Computed values

Heusler ScPd2Ga, at the r2SCAN equilibrium geometry / HSE06 + Boltzmann transport with a constant relaxation time (remark: the same calculation in r2SCAN missed its lab check on Hall coefficients for a constant mean free path; the lattice has imaginary phonons at 295 K in one or more functionals) / ordinary low-field Hall coefficient RH at 295 K (negative for electrons): 0.363 ×10⁻¹⁰ m³/C
α-quartz SiO2 (P3221), C on Si's site next to P on Si's site, charge 0, spin 1/2, about C1 symmetry, nucleus: Si with 4 O at 1.61 to 1.62 Å, 2.89 Å from the atom with the most spin / DD-PBE0 on HSE06 geometries (remark: this charge is never the stable one) / spin density integrated over the atom's Voronoi cell: 0.011 electrons
gas-phase ion-pair formation e⁻ + HfCl3(NHtBu) → HfCl2(NHtBu)⁺ (rearranged) + Cl⁻ + e⁻ / PBE0-D3(BJ)//ωB97X-D3(BJ) (remark: not checked against measurements) / 0 K thermochemical limit for the reaction: 8.11 eV
neutral Se atom interacting with a neutral Lu atom in vacuum, minimum-energy electronic state among those found / scalar-relativistic r²SCAN / excitation energy from the lowest to the next electron configuration found at 0.6 Å: 0.09 eV / excitation energy from the lowest to the next electron configuration found at 0.8 Å: 0.66 eV / excitation energy from the lowest to the next electron configuration found at 0.9 Å: 0.60 eV / excitation energy from the lowest to the next electron configuration found at 1.1 Å: 0.52 eV / excitation energy from the lowest to the next electron configuration found at 1.2 Å: 0.12 eV / excitation energy from the lowest to the next electron configuration found at 1.3 Å: 0.39 eV
Si_In + H near the a-Al2O3/bixbyite-In2O3(001) interface, distance to interface 1: 3.7 Å, bixbyite In2O3 side / r²SCAN (remark: one site in one model; not checked against measurements) / binding energy relative to an isolated H atom (positive when bound) with the Fermi level at the valence band maximum of bixbyite In2O3: 4.58 eV / H binding energy relative to the gas-phase atom (positive when bound, EF midway between the VBM and CBM of bixbyite In2O3): 3.75 eV / binding energy relative to an isolated H atom with the Fermi level at the conduction band minimum of bixbyite In2O3 (positive = bound): 2.91 eV
wurtzite ZnO (P63mc), interstitial Cr / r²SCAN / chromium Bader net charge at a total defect charge of +3: 1.75 e
cyclo[C(CH)CHCHCHCH] on Si-terminated PtSi(011) (axes b < a < c) / rev-vdW-DF2 / Bader charge on the adsorbate (net): -1.20 e / adsorption-induced work function shift Δφ for a surface area of 1.58 nm² per adsorbate: -0.44 eV / top harmonic vibrational frequency of the adsorbed species: 3137 cm⁻¹
the reaction Ir(cod)* → Ir* + cod* on Al/Ir-terminated IrAl(110), cod: 1,5-cyclooctadiene / rev-vdW-DF2 (remark: this method puts whole depositions too far uphill) / reaction energy at infinite separation of the adsorbed species: 1.29 eV
amorphous In-Ga mixed oxide with a molar In-to-Ga ratio of 1:1, Ga atom (neighbours O at 1.82, 1.85, 1.86 and 1.90 Å; nearest metal In at 3.00 Å), defect-free, melt-quenched sample 4 / r²SCAN (remark: not checked against measurements; a learned potential made the glass) / ΔEB(Ga 1s, initial state) with respect to the pristine-film Ga average: 0.30 eV
organosilicate glass (SiCOH) with one methyl group to each Si (modelled as Si22C22O33H66), one HCl molecule, at one cell's bottleneck, centred 1.44 Å from the nearest atom of the undisturbed glass, closest contact H to O 1.96 Å / transition-state theory on r²SCAN+rVV10 (remark: not checked against measurements; the glass is a bond-switching model; a lower path may be missing; the top is approximate, as no saddle converged; uncertain by an order of magnitude or more; a real film may be far more permeable) / log10 permeability coefficient (mol m⁻¹ s⁻¹ Pa⁻¹) for that cell at 200 °C, dilute gas: -15.8 / log10 permeability coefficient (mol m⁻¹ s⁻¹ Pa⁻¹) for that cell at 400 °C, dilute gas: -15.5
V-doped 2H-WS2 (P63/mmc, 12.5% of W sites substituted, 2.3×10²¹ cm⁻³), bulk layered host at its undoped r2SCAN+rVV10 lattice constants, regularly spaced neutral dopants, without spin-orbit effects / HSE06 on r²SCAN+rVV10 geometries (remark: this method missed its lab check) / computed band gap change of the undoped host at the same hole concentration in a jellium background: -0.065 eV / m*_opt (undoped host + jellium, same hole concentration): 0.759 m_0 / unscreened plasma frequency ħω_p (undoped host, same hole density, compensating jellium): 2.04 eV
clean AlN(10-10) surface, surface N atom (bonded to 4 Al; 0.1 Å below the adsorbate-free surface's top heavy atom) beside reacted NF3 (split into N (on N) and 3 × F (on Al)), coverage = 1.08/nm2 / r²SCAN on r²SCAN+rVV10 geometries (remark: other products may be lower) / Bader effective charge of nitrogen in the ground state: -2.39 e / Bader charge on N in the core-hole state, including the charge of the hole: -1.75 e
LaPdHg (P-62m), at the r2SCAN equilibrium geometry / r²SCAN / average carrier speed at the Fermi level: 4.24 ×10⁵ m/s
bare Cu(111), reaction [C5H4N]* + Hf(MeCp)2Me(OMe) → Me* + [C5H4N]Hf(MeCp)2(OMe)* (Hf(MeCp)2Me(OMe) = methoxo(methyl)bis(methylcyclopentadienyl)hafnium) at a full inhibitor layer of pyridine (bound by pyridine → C5H4N* + ½ H2; 4.7 per nm²), less one molecule per cell,, 1.48 nm² cell / optB88-vdW//r²SCAN+rVV10 (remark: not checked against measurements; from a constrained structure, not a true saddle) / transition-state energy relative to the separated reactants: 1.38 eV / activation energy from the adsorbed state: 2.60 eV
lone Pb atom on a substrate-free pristine 1T-HfSe2 single layer / rev-vdW-DF2 on r²SCAN+rVV10 geometries (remark: not checked against measurements; may not be converged; assumes that the spin changes freely) / permeation barrier across the sheet, referenced to the landing site: 3.77 eV
ion-pair production in the gas phase (e + SbH2(SH) → SbH(SH)⁺ + H⁻ + e) / PBE0-D3(BJ)//ωB97X-D3(BJ) (remark: not checked against measurements) / 0 K thermochemical limit for the reaction: 9.80 eV